[r2SCAN+D3(BJ)] F3 I1 N1 V1 (P-1): lowest zone-center optical phonon frequency (negative if imaginary) = 47.01 1/cm, ε∞ (isotropic average) = 3.507, long-wavelength refractive index n∞ averaged over polarisation directions = 1.873
[r2SCAN meta-GGA] Cd1 Mg2 O3 (I4/mmm): formation energy per atom = -2.32 eV atom⁻¹
[DFT (PBEsol)] In1 La1 Ni4 (F-43m) (remark: without LO-TO splitting): top zone-centre optical mode = 267 1/cm
[r2SCAN meta-GGA] Bi1 Ni6 V1 (P4/mmm): lowest zone-center optical phonon frequency (negative if imaginary) = 59.46 1/cm
[r2SCAN+rVV10] Al1 Co1 Cu1 Ir1 (F-43m): formation energy per atom = -0.26 eV atom⁻¹
[mBEEF] Nb2C (P-3m1): DOS near EF (about ±0.4 eV) = 0.436 states/eV per atom
[r2SCAN meta-GGA] Mo2 Ti3 (R-3m), biaxial ε∥ = +1%, (0001) plane: calculated Eg = 0.00 eV
[DFT (PBEsol)] MgZn2Se3 (P3m1): lowest zone-center optical phonon frequency (negative if imaginary) = 44.00 1/cm, ε∞ (isotropic average) = 6.501, long-wavelength refractive index n∞ averaged over polarisation directions = 2.550